r2SCAN meta-GGA run on zinc-blende InP in F-43m, substitutional W on the In site, neutral, 1 unpaired electron finished: distance between W and its 4 nearest P neighbours = 2.36 Å
PBEsol ΔSCF on r2SCAN+rVV10 geometries run on bare Ta(110), Cl atom (in Cl4Ta; bonded to Ta, and to Ta of the surface; one of 2 alike) of the adsorbed product of the step TaCl5 → TaCl4* + Cl*, coverage 0.81 per nm² (remark: its lab check passed, but had no case like this; the product may have lower forms) finished: Cl 2p3/2 binding energy (referenced to the Fermi level, calibrated to one measured line) = 199.23 eV
harmonic transition-state theory on optB88-vdW//rev-vdW-DF2 run on HCOOH* → HCO* + OH* on PF₃-precovered Ir(111) (2.9 PF₃/nm²), 1.03 nm² cell (remark: the same calculation in rev-vdW-DF2 missed its lab check on clean surfaces' barriers; any barrier to entering the layer is left out) finished: log10 of the reactive sticking coefficient at 300 °C, neglecting site blocking by the layer = -1.8
r2SCAN meta-GGA run on the N-terminated rock-salt TaN(111) / fcc Cu(111) junction, listed from the bottom up, matched at 9:13 surface cells, strained by up to 1.2%, each crystal's close-packed rows turned from the last one's by 14° (remark: this method missed its lab check; an idealized interface; a layer is distorted or partly rebuilt; counted to the lower form of the bare face) finished: work of adhesion W_ad of the TaN (lower)/Cu (upper) interface = 1.37 J/m2
PBEsol ΔSCF on r2SCAN+rVV10 geometries run on hydroxylated (-111) surface of monoclinic ZrO₂ with 4.5 bridging OH groups per nm², N atom (in C6H16HfN2; bonded to 2 C and Hf; accepting an H bond from O) of the adsorbed product of the step O-H* + O-Hf(NEtMe)3* → (O)2Hf(NEtMe)2* + HNEtMe (earlier: Hf(NEtMe)4 binds at O-H and loses NEtMe as HNEtMe), coverage 0.75 per nm² (remark: its lab check passed, but had no case like this; the product may have lower forms) finished: N 1s BE (vs. E_vac of the adsorbate-free surface, one-point calibration to experiment) = 402.43 eV
rev-vdW-DF2 run on reaction TaCpN* → Ta(Cp)* + N* on N-terminated ε-TaN(10-11) (remark: this method puts whole depositions too far uphill) finished: surface reaction energy ΔE, each adsorbate in its own cell = 0.71 eV
GGA-PBEsol run on diffusion of the pair of substitutional Ti and a vacancy on Al sites along the Σ11 (113)[1-10] symmetric tilt grain boundary in L12 Al3Sc (remark: not checked against measurements; not relaxed in its magnetic state; a lower path may exist) finished: E_m along [1-10] = 0.96 eV, E_m along [33-2] = 1.40 eV, excess migration barrier over bulk for the easiest direction = -0.13 eV, migration barrier in the easiest direction minus the bulk's, plus the segregation energy = -0.41 eV
PBE0-D3(BJ)//ωB97X-D3(BJ) run on gas-phase silylation Ti(CH3)2Cp2 + Si2H6 → Ti(SiH3)(CH3)Cp2 + SiH3CH3 (remark: not checked against measurements) finished: ΔH_rxn at 298 K = -61.5 kJ mol⁻¹
r2SCAN meta-GGA run on aluminum phosphide AlP in F-43m, F_i at the 30° Al-core Shockley partial, Burgers vector 1/6⟨112⟩, line along ⟨110⟩, glide plane (111), core structure: glide set, with its core atoms paired along the line, one defect per 15.5 Å of line (remark: this method missed its lab check in Si; includes the potential of a charged line, which depends on the cell) finished: E_b to the dislocation (q = -1, E_b > 0 attractive) = 0.21 eV
r2SCAN on r2SCAN+rVV10 geometries run on clean (110)-oriented InAs surface, surface As atom (bonded to 3 In, and to Ti of the adsorbate; 0.4 Å below the adsorbate-free surface's top heavy atom) beside the adsorbed product of the step TiCl4 → TiCl3* + Cl*, coverage 0.64 per nm² (remark: the product may have lower forms) finished: ground-state q_Bader(As) = -0.89 e, Bader charge on core-ionised As, counting the hole's positive charge = -0.87 e
RPBE run on interstitial B diffusion along the Σ5 (210)[001] symmetric tilt boundary of CsCl-type RuAl (remark: not checked against measurements) finished: E_seg relative to the same defect in bulk RuAl (negative = bound) = -1.14 eV
DD-PBE0 on HSE06 geometries run on hexagonal GeO₂, complex formed by substitutional F on the O site and substitutional Si on the Ge site, charge 0, spin 1/2, about C1 symmetry, nucleus: O with 2 Ge at 1.73 to 1.78 Å, 1.78 Å from the atom with the most spin (remark: this charge is never the stable one) finished: ¹⁷O A_iso = -91.2 MHz, anisotropic ¹⁷O hyperfine coupling constant b (A∥ = a + 2b) = -14.9 MHz, ¹⁷O quadrupole coupling constant = -7.47 MHz, Voronoi spin population of the atom = 0.090 electrons
r2SCAN meta-GGA run on rutile GeO₂ (P42/mnm) doped with Ti on 6.25% of the Ge sites (2.2×10²¹ cm⁻³), periodic array of neutral dopants, at the undoped r2SCAN lattice, no spin-orbit coupling (remark: the same calculation in HSE06 missed its lab check; other states lie between the host-like edges) finished: computed doping-induced band gap change between the host-like band edges = 0.298 eV
r2SCAN+rVV10 run on clean (0001) surface of Co, reaction W(CO)5* → W(CO)4* + CO* (further dissociation; following W(CO)6 → W(CO)5* + CO*; the grafted W is bonded to three Co of the surface), 0.84 nm² cell (remark: the saddle may be that of another motion) finished: d(W–C) at the TS (bond cleaved) = 2.92 Å, lower bound on the magnitude of the imaginary frequency at the transition state = 29 1/cm
GGA-PBEsol run on one-layer CuInP₂Se₆ sheet adopting the CuInP₂S₆ structure, at -1% biaxial strain, relaxed from a polar start, dipole pointing up (remark: not checked against measurements) finished: E_VBM − E_vac (top side) = -5.278 eV, energy of the conduction band bottom with the top-side vacuum level set to zero = -4.251 eV
PBEsol ΔSCF on r2SCAN+rVV10 geometries run on hexagonal La₂O₃(0001) hydroxylated to 10.0 OH groups/nm², F atom (bonded to Mo, and to La of the surface; accepting 2 H bonds from O) of intact adsorbed MoF6, coverage 0.83 per nm² (remark: its lab check passed, but had no case like this; one of several forms of this termination; the surface is metastable, as it has a lower form; a bond of the surface opens; a little less sure, as it converged slowly) finished: F 1s BE (vs. E_vac of the adsorbate-free surface, one-point calibration to experiment) = 688.32 eV
r2SCAN meta-GGA run on amorphous gallium-zinc oxide (1:1 Ga:Zn), Zn atom (bonded to 4 O; 3.84 Å from the defect) at an O vacancy (charge +2; the missing O was bonded to 2 Ga and 2 Zn; nearest metals Ga at 1.8 Å, Ga at 2.0 Å, Zn at 2.1 Å, Zn at 2.6 Å and Zn at 3.4 Å) (remark: such values missed their lab check; a learned potential made the glass) finished: electric quadrupole interaction constant C_Q(⁶⁷Zn) = 19.2 MHz, EFG tensor asymmetry = 0.28
GGA-PBEsol run on α-cristobalite SiO2(101) with 4.9 single silanols per nm², band of the rock of CH3 bonded to Si (mixed with the antisymmetric Si-C stretch of CH3 bonded to Si; the 2nd highest in wavenumber of 3 such; 2 modes per cell) at the reacting site before the step O-SiMe3* + ZnEt2 → O-ZnEt* + SiMe3Et (earlier: SiMe3(NMe2) binds at O-H and loses NMe2 as HNMe2), 1.6 nm² cell (remark: such values missed their lab check in r2SCAN+rVV10) finished: ω_harm (intensity-weighted mean) = 740 1/cm
HSE06 hybrid DFT run on bixbyite In₂O₃ in Ia-3, substitutional Ir on the In site, on the In site with 6 O neighbours at a mean 2.18 Å, net spin 3 μB at charge +3 and 2 μB at charge +2 (remark: the host itself traps this carrier about as well) finished: trap level E_t − E_v (2+/3+) = 0.32 eV, trap depth E_c − E_t (2+/3+) = 2.28 eV
ωB97M-V/SMD//B3LYP-D4 run on the fourth transition state in the aqueous cleavage of the Si-O bond of SiF3-OAl(OH)3⁻ (a cluster model of a silicate of Al) by water, 3 further explicit waters, in pure water, associative path; at this point: Si-O forms finished: Si-O WBO (bond to leaving group) = 0.53, intrinsic atomic orbital partial charge on the central silicon atom = 2.00 e, IAO-derived partial atomic charge on the O being displaced = -0.88 e, Wiberg index for the partially formed Si-O bond = 0.10
ωB97X-D3(BJ) run on post-reactive complex for Ga(CH₃)F₂ + Al(CH₃)₃ → Ga(CH₃)₂F + Al(CH₃)₂F (ligand exchange, gas phase), singlet finished: Ga-F bond length (bond that breaks during the reaction) = 1.99 Å, Mayer bond order for the gallium–fluorine bond that undergoes cleavage in the reaction = 0.41, Al-C bond length (bond that breaks during the reaction) = 4.01 Å, Mayer bond order for the aluminum–carbon bond that undergoes cleavage in the reaction = 0.00, Ga–C distance (bond formed in the reaction) = 1.94 Å, MBO(Ga–C) for the bond formed during the reaction = 1.12
HISS run on a-In-W-O (In:W = 14:1) containing an H_i defect, 156-atom sample no. 4 (remark: a learned potential made the glass; not checked against measurements; corrected for the glass's own relaxation) finished: charge transition level ε(+1/-1) below the CBM using the lowest-energy site of each charge state (-1 state restricted to the hydride) = -0.76 eV
HSE06 on r2SCAN+rVV10 geometries run on monoclinic (P21/c) HfO2 with Y on 6.25% of the cation sites and Nb on 6.25% of the cation sites, clamped to the polar phase's (001) plane at +2% biaxial strain, in its own lowest orientation, one quasi-random Hf28Y2Nb2O64 cell (remark: not checked against measurements) finished: relative energy (polar Pca2_1 film = 0) = -86.7 meV per formula unit
ωB97M-V/C-PCM//B3LYP-D4 run on aqueous Ge-O scission with H₃PO₄ as the etching species (Ge(OH)₃-OGe(OH)₃ cluster for GeO₂), 6 further explicit waters, etchant at 1 mol/L, associative path (remark: this method missed its lab check; in ωB97M-V/SMD it lies below a neighboring minimum, so is no barrier from that side) finished: Gibbs free energy of the second transition state (H transfer) relative to the separated reactants at 25 °C = 30.7 kJ mol⁻¹
r2SCAN meta-GGA run on molybdenite (MoS₂) in P6₃/mmc, complex formed by substitutional C on the S site and substitutional Re on the Mo site, 2H polytype, at the measured lattice, charge -1 finished: average Bader charge of 2 Mo atoms 2.4 Å from the defect center = 1.32 e, Bader atomic charge at a single S site (distance to defect centre: 2.4 Å) = -0.58 e, average Bader charge of 2 S atoms 2.6 Å from the defect center = -0.60 e, average Bader charge of 2 S atoms 3.2 Å from the defect center = -0.61 e, average Bader charge of 2 Mo atoms 3.3 Å from the defect center = 1.28 e, average Bader charge of 2 S atoms 3.4 Å from the defect center = -0.65 e
r2SCAN meta-GGA run on hafnon (HfSiO₄), substitutional Na on the Si site finished: nearest-neighbour distance d_NN of Na (neighbour: O), charge +3 = 2.16 Å, Na off-site displacement, q = +3 = 1.69 Å, nearest-neighbour distance d_NN of Na (neighbour: O), charge +2 = 2.05 Å, Na off-site displacement, q = +2 = 1.76 Å, nearest-neighbour distance d_NN of Na (neighbour: O), charge 0 = 1.98 Å, Na off-site displacement, q = 0 = 1.46 Å
r2SCAN-D4//ωB97X-D3(BJ) run on RhH(CO)₃ + HF → RhH₂F(CO)₃ (gas phase, oxidative addition) (remark: the same calculation in ωB97M-V missed its lab check on activation energies) finished: Δ‡H at 298 K (singlet PES, referenced to separated reactants) = 109.7 kJ mol⁻¹
r2SCAN ΔSCF on r2SCAN+rVV10 geometries run on hydroxylated wz-ZnO(0001) (5.6 μ-OH nm⁻²), surface O atom (bonded to H and 2 Zn; accepting an H bond from O; 0.2 Å above the adsorbate-free surface's top heavy atom) beside the adsorbed product of the step O-H* + In(NMe2)3 → O-In(NMe2)2* + HNMe2, coverage 0.92 per nm² (remark: its lab check passed, but had no case like this; the slab has an unscreened polarization field; the slab's own field lowers the top's lines by roughly 0.2 eV against the substrate's; the product may have lower forms; less sure, as electrons probably drifted into a level that the hole pulls down) finished: O 1s BE (vs. E_vac of the adsorbate-free surface, one-point calibration to experiment) = 534.59 eV, O 1s binding energy shift relative to the substrate peak = 1.32 eV
HSE06 hybrid DFT run on arsenic vacancy with H added, close to the interface between Al₂O₃ and Ga-terminated GaAs(001), 1.7 Å into the GaAs from interface 1, the upper cation-terminated (001) face of GaAs against Al2O3 (remark: one site in one model; the passivant doesn't stay bonded at the defect; its depth differs with its charge; this method missed its lab check) finished: isotropic HFCC (69Ga) of the atom with the largest spin population, charge state +1 = 797.4 MHz
r2SCAN+rVV10 run on polar Pca2_1 ZrO₂(001) slab between the (110) faces of two molybdenum electrodes shorted together, 8 cation planes thick, bcc Mo strained to fit the film, abrupt single-domain model, polarization counted from cubic fluorite, with 1/2 O removed and 1/2 F added for each outermost cation at its top interface, polarized away from the top interface, planes counted from the interface that the polarization points away from (remark: not checked against measurements) finished: DOS at the Fermi level in cation layer 7 = 0.0082 per eV per cation, DOS at the Fermi level in cation layer 8 = 0.16 per eV per cation
harmonic transition-state theory on rev-vdW-DF2 run on reaction Ru(Me-amd)2(CO)2* → Ru(Me-amd)2(CO)* + CO* on Ru(10-15) precovered with 5.9 CH3 per nm², 1.69 nm² cell, Me-amd: N,N'-dimethylacetamidinate (remark: this method missed its lab check on clean surfaces' barriers; the saddle has no imaginary mode on a rigid slab; the layer rearranges into a higher form than its reference, and a lower one may exist; the search may have missed a lower arrangement of the layer; may be too fast, as any rise to the separated fragments isn't counted) finished: log10 of the reactive sticking coefficient at 300 °C, neglecting site blocking by the layer = -0.9
one-shot HSE06 on r2SCAN+rVV10 orbitals and geometries run on isolated slab with 6 metal-atom layers built from bulk ferroelectric Pca21 ZrO₂ in the (100) orientation, polar axis c, 1×2 cell, bare, doped with 1 Ca for Zr and 1 O vacancy per 51 Å² cell, dopants in the outermost cation layer (remark: not checked against measurements; the doped film is only metastable; the k-mesh can miss a band edge) finished: ionization energy of the surface near the dopants = 7.67 eV, IE (face away from the dopants) = 8.36 eV, dopant-side electron affinity = 2.45 eV, electron affinity (EA) at the face farther from the dopants = 3.14 eV, computed band gap (counting any surface states) = 5.22 eV